Calculated properties

gas-phase protolysis Hf(N(CH3)2)3Cp + N2H4 → Hf(N(CH3)2)3(NH2NH) + CpH | ωB97X-D3(BJ) | d(Hf-C) for the reacting bond of reactant 1: 2.51 Å | Mayer bond order in reactant 1 of the Hf–C bond involved in the reaction: 1.60 | Hirshfeld charge of Hf in the first reactant: 0.63 e | r(H-N) for the reacting bond of reactant 2: 1.02 Å | MBO(H–N) for the reacting bond in the second reactant: 0.99